At the DFT-PBEsol level, the (110) face of γ-cuprous iodide (film thickness 18.9 Å) shows an electron affinity of 3.26 eV. Experimentally, CuI (F-43m) has an electron affinity of 2.1 eV. According to HSEsol, a (100) film of PaSb2 (about 9 Å thick) (remark: doubtful: this k-mesh is coarse for a metal) has an E_vac − E_VBM of 4.48 eV. At the PBE+D3(BJ) level, a sheet of Mo3SSe3Te2 in Cm (1 layer) shows an E_f of -0.47 eV atom⁻¹. At the LDA (VWN) level, a sheet of SnSiTe in P4/nmm (2 layers) shows a N(E) within ~0.2 eV of E_F of 0.479 states/eV per atom.